crystal  space group  theory  shear modulus [GPa]  elastic modulus (E) [GPa]
BaAu2O4  I41/a  r2SCAN meta-GGA  34  92
AgI2  C2/m  r²SCAN+rVV10  8  22
RuGa12  Im-3m  r2SCAN meta-GGA  58  142
CaMg4Zn2  P42/mnm  r2SCAN meta-GGA  21  53
perovskite lanthanum tungsten nitride  -  r2SCAN meta-GGA  59  158
ordered CuInSe1.5S0.5  C2  r²SCAN+rVV10  24  64
VW3  Fm-3m  r2SCAN meta-GGA  125  329
GaSiP  R3m  r2SCAN meta-GGA  61  149
AlZr4N3  P63/mmc  DFT (PBEsol)  123  303
Ta5Nb5Mo2  P4/mmm  r2SCAN meta-GGA  39  111
CsCl-type HfCo  -  r2SCAN meta-GGA  85  216
Sc4Ru3Ga  R-3m  r²SCAN+rVV10  54  143